According to r2SCAN and r2SCAN+rVV10, Ag2SiTe3 (Cc) (remark: signs depend on the cell's orientation) has an electronic term of the EO tensor element r11 of -6.95 pm/V, an electronic term of the EO tensor element r42 of -7.63 pm/V, an electronic term of the EO tensor element r62 of 7.92 pm/V, an electronic term of the EO tensor element r23 of -8.42 pm/V, an electronic term of the EO tensor element r21 of 7.64 pm/V and an electronic term of the EO tensor element r13 of -5.10 pm/V. According to r2SCAN and r2SCAN+rVV10, Ba2MgZrS5 (Cmc21) (remark: signs depend on the cell's orientation) has an electronic term of the EO tensor element r51 of 0.50 pm/V, an electronic term of the EO tensor element r13 of 0.41 pm/V, an electronic term of the EO tensor element r33 of 0.09 pm/V, an electronic term of the EO tensor element r23 of -0.10 pm/V and an electronic term of the EO tensor element r42 of -0.12 pm/V. According to r2SCAN meta-GGA, B3Ba5BrO9 (C222_1) (remark: signs depend on the cell's orientation) has an electronic term of the EO tensor element r52 of -0.29 pm/V, an electronic term of the EO tensor element r41 of -0.30 pm/V and an electronic term of the EO tensor element r63 of -0.29 pm/V. According to r2SCAN meta-GGA, Sr3LaNb3O12 (strontium lanthanum niobium oxide) (R3) (remark: signs depend on the cell's orientation) has an electronic term of the EO tensor element r11 of -0.29 pm/V, an electronic term of the EO tensor element r33 of 0.41 pm/V, an electronic term of the EO tensor element r51 of 0.20 pm/V, an electronic term of the EO tensor element r22 of -0.07 pm/V, an electronic term of the EO tensor element r13 of 0.17 pm/V and an electronic term of the EO tensor element r41 of 0.00 pm/V.